DFT results

We ran r2SCAN on Y3Mn5O12 (yttrium manganese oxide) (Pm) and found that its atomic volume is 11.8 A^3/atom.